{"formula": "am-InGaZnO₄", "case": "In atom (bonded to 5 O; to 4 O without the defect; 3.04 Å from the defect) at an O vacancy holding one H (charge +1; as H on metal; the missing O was bonded to 2 In and 1 Ga; nearest metals Ga at 1.8 Å, In at 2.2 Å, In at 3.0 Å, Ga at 3.7 Å and Ga at 3.7 Å)", "xc": "LAK on r2SCAN geometries", "remark": "such values missed their lab check, which had only other elements; a learned potential made the glass", "¹¹⁵In NQCC (C_Q) [MHz]": 259}
{"formula": "amorphous In-Zn oxide (In:Zn = 5:1)", "case": "In atom (with a share of the trapped electrons; neighbours O at 2.12, 2.15, 2.22 and 2.23 Å; nearest metal In at 3.11 Å; 2.85 Å from the defect) at interstitial H (charge -1; as a hydroxyl; nearest metals In at 2.6 Å, In at 2.7 Å, In at 2.8 Å, In at 2.9 Å and In at 2.9 Å)", "xc": "DFT-r2SCAN", "remark": "such values missed their lab check, which had only other elements; a learned potential made the glass; it may ionize in a larger cell; metals trap two of the electrons, and in HSE06 such forms are almost never as stable as charge +1; includes a lasting rearrangement of the glass", "¹¹⁵In NQCC (C_Q) [MHz]": 190, "quadrupolar asymmetry": 0.86}
{"formula": "In-Ga-Zn oxide (amorphous, 4:2:3 metal atomic ratio)", "case": "In atom (bonded to 5 O; 3.96 Å from the defect) at an O vacancy (charge +2; the missing O was bonded to 1 In, 1 Ga and 1 Zn; nearest metals Zn at 2.1 Å, Ga at 2.4 Å, In at 2.5 Å, In at 3.0 Å and Zn at 3.0 Å)", "xc": "DFT-r2SCAN", "remark": "such values missed their lab check, which had only other elements; a learned potential made the glass", "¹¹⁵In NQCC (C_Q) [MHz]": -226, "quadrupolar asymmetry": 0.33}
{"formula": "amorphous In-Ga-Zn oxide (In:Ga:Zn = 10:1:1)", "case": "In atom (with a share of the trapped electrons; neighbours O at 2.13, 2.14 and 2.19 Å; nearest metal In at 3.00 Å; 2.39 Å from the defect) at interstitial H (charge -1; as a hydroxyl; nearest metals In at 2.4 Å, In at 2.5 Å, In at 2.6 Å, In at 2.7 Å and In at 2.9 Å)", "xc": "LAK on r2SCAN geometries", "remark": "such values missed their lab check, which had only other elements; a learned potential made the glass; the structure isn't a minimum in HSE06; it may ionize in a larger cell; metals trap two of the electrons, and in HSE06 such forms are almost never as stable as charge +1; includes a lasting rearrangement of the glass; the sign means little, as η is near 1", "¹¹⁵In NQCC (C_Q) [MHz]": 283, "quadrupolar asymmetry": 0.99}